Simulation summary

Cu7Ge (No. 225), +2.25% shear strain between [110] and [001] by r2SCAN meta-GGA => ⟨d_NN⟩ 2.540 Å, shortest Ge–neighbor distance in the first coordination shell 2.540 Å, maximum distance from Ge to its first-shell neighbors 2.581 Å
In2CuSrGe (No. 107), on the lattice of SrAuIn2Ge by r2SCAN meta-GGA => ⟨d_NN⟩ 2.765 Å, mean distance between the copper site and the 5 closest atoms 2.688 Å
RbCsSbF5 (No. 38), +1.6% biaxial strain in the (100) plane, other dimensions held by r2SCAN meta-GGA => ⟨d_NN⟩ 2.281 Å, maximum distance from Rb to its first-shell neighbors 3.489 Å
Al2IrCu3Ta2 (No. 99), on the lattice of Ta2Ru3IrAl2 by r2SCAN meta-GGA => ⟨d_NN⟩ 2.615 Å, mean distance between the copper site and the 14 closest atoms 2.835 Å
Sn2ReTiS8 (No. 12), on the lattice of ZrReSn2S8 by r2SCAN meta-GGA => ⟨d_NN⟩ 2.432 Å, mean distance between the titanium site and the 6 closest atoms 2.475 Å
PtIrLa (No. 187), on the lattice of LaIrNi by r2SCAN meta-GGA => ⟨d_NN⟩ 2.649 Å, mean distance between the platinum site and the 3 closest atoms 2.395 Å
CuTa (No. 65), on the lattice of TaAl by r2SCAN meta-GGA => ⟨d_NN⟩ 2.815 Å, mean distance between the copper site and the 12 closest atoms 2.866 Å
NaCl-type CdS, +1% uniaxial strain along [111], other dimensions held by r2SCAN meta-GGA => ⟨d_NN⟩ 2.739 Å, shortest S–neighbor distance in the first coordination shell 2.739 Å, maximum distance from S to its first-shell neighbors 2.739 Å